First-principles data

Q: What does r2SCAN ΔSCF on r2SCAN+rVV10 geometries give for a surface Hf atom (bonded to 6 O, and to O of the adsorbate; 1.1 Å below the adsorbate-free surface's top heavy atom) beside intact adsorbed EtOH on hydroxylated monoclinic HfO2(001), with 7.6 bridging OH per nm² (coverage 0.95 per nm²) (remark: its lab check passed, but had no case like this; less sure for a transition metal in a compound)?
A: The EB(Hf 4f7/2) − EB(substrate Hf 4f7/2) is 0.06 eV, the Hf 4f7/2 core-level shift excluding final-state screening, relative to the same line of the substrate is -0.16 eV and the final-state contribution to the Hf 4f7/2 core-level shift relative to the substrate peak is 0.22 eV.